DFT results

LuSc<sub>3</sub>O<sub>6</sub> [R3]; r2SCAN+D3(BJ)-ATM; energy of formation -3.87 eV per atom